When a neutral Pt vacancy defect (site 1 of 3) in Pt5Pd3 (R-3m, no. 166) (32-atom simulation cell) is calculated with r²SCAN, the N(E) within ~0.4 eV of E_F is 1.528 states/eV per atom.

When a neutral Ag vacancy defect in AuAg2Sn (P4/mmm, no. 123) (32-atom simulation cell) is calculated with PBEsol, the N(E) within ~0.4 eV of E_F is 0.322 states/eV per atom.

When an Ag-on-Ti substitution in Ti2GaC MAX phase (1 out of 16) is calculated with PBEsol, the N(E) within ~0.4 eV of E_F is 0.488 states/eV per atom.

When a neutral Ti vacancy defect in TiPd2Zn3 (P4mm, no. 99) (24-atom simulation cell) is calculated with PBEsol, the N(E) within ~0.4 eV of E_F is 0.575 states/eV per atom, the total magnetic moment per cell is 0.000 μB and the largest atomic spin magnetic moment is 0.000 μB.

We ran r²SCAN on W substituting for Mn in MnGa4 (R-3m) (1 in 6) and found that its N(E) within ~0.4 eV of E_F is 0.230 states/eV per atom, its spin polarization ratio near the Fermi energy is 5.82 %, its total magnetic moment per cell is 1.165 μB and its largest atomic spin magnetic moment is 1.977 μB.

When neutral N at an interstitial site in CaLa4Te5 (I4/m, no. 87) (30-atom simulation cell) is calculated with r²SCAN, the N(E) within ~0.4 eV of E_F is 0.504 states/eV per atom.

When a Ta-on-vanadium substitution in Ti2V2GeSi (P4mm, no. 99) (1 out of 8) is calculated with PBEsol, the N(E) within ~0.4 eV of E_F is 0.584 states/eV per atom.

When Ca2Ni4Al3Ga (C222) is calculated with HSE06, the N(E) within ~0.4 eV of E_F is 0.383 states/eV per atom.

We ran LDA on Mg5Pd4Ni (P4/mmm, no. 123) and found that its N(E) within ~0.4 eV of E_F is 0.353 states/eV per atom.

When a neutral Te vacancy in IrPd2Te6 (P-31m) (27-atom cell) is calculated with HSE06, the N(E) within ~0.4 eV of E_F is 0.328 states/eV per atom.

We ran TASK on Ta4B3Sn (P63/mmc, no. 194) and found that its N(E) within ~0.4 eV of E_F is 0.219 states/eV per atom.

When Ge substituting for In in Hf3Zr3In (P63/m) (1 in 4) is calculated with r²SCAN, the N(E) within ~0.4 eV of E_F is 0.887 states/eV per atom.

We ran r²SCAN on a neutral Zr vacancy defect (next to 3 Pd, 12 Zn and 1 Zr) in Zr3PdZn8 (Cm, no. 8) (36-atom simulation cell) and found that its N(E) within ~0.4 eV of E_F is 0.574 states/eV per atom.

When Y4PdGa12 (Im-3m, no. 229) is calculated with PBEsol (remark: doubtful), the N(E) within ~0.4 eV of E_F is 0.249 states/eV per atom.

We ran HSE06 on a neutral Ir vacancy (site 1 of 4) in ScTi2Ir9 (P4/mmm) (48-atom cell) and found that its N(E) within ~0.4 eV of E_F is 0.626 states/eV per atom.

When disilicon carbide (Si2C) (Cm, no. 8) is calculated with GFN1-xTB (tight binding), the N(E) within ~0.4 eV of E_F is 0.172 states/eV per atom.

When Sc substituting for Zr in ZrCuGe (Pnma) (1 in 8) is calculated with HSE06, the N(E) within ~0.4 eV of E_F is 0.331 states/eV per atom.

We ran PBEsol on neutral H at an interstitial site in LaScGa2 (Fm-3m, no. 225) (32-atom simulation cell) and found that its N(E) within ~0.4 eV of E_F is 0.546 states/eV per atom.

When ScHf2Pt9 (P4/mmm) is calculated with PBEsol, the N(E) within ~0.4 eV of E_F is 0.353 states/eV per atom.

We ran r²SCAN+SOC on an Au-on-Mo substitution in beta-molybdenum monoboride (Cmcm, no. 63) (25% Au doping) and found that its N(E) within ~0.4 eV of E_F is 0.341 states/eV per atom.

We ran PBEsol on a neutral vanadium vacancy defect (site 2 of 4) in Hf3V8Mo (Cm, no. 8) (36-atom simulation cell) (remark: doubtful: it relaxed to a cell whose proportions differ from the given one's by over 8%) and found that its N(E) within ~0.4 eV of E_F is 1.482 states/eV per atom.

We ran PBEsol on VTaGe (P-62m) and found that its N(E) within ~0.4 eV of E_F is 0.751 states/eV per atom, its spin polarization ratio near the Fermi energy is -14.46 % and its largest atomic spin magnetic moment is 0.919 μB.

We ran HSE12s on Zr3Co2Ag (P4/mmm, no. 123) (remark: doubtful: the cells may be in different spin or electronic states, so their differences needn't come from the stated change) and found that its N(E) within ~0.4 eV of E_F is 0.748 states/eV per atom.

When a neutral Nb vacancy defect in NbSi7C8 (P-4m2, no. 115) (64-atom simulation cell) is calculated with r²SCAN+D3(BJ)-ATM+SOC, the N(E) within ~0.4 eV of E_F is 0.128 states/eV per atom.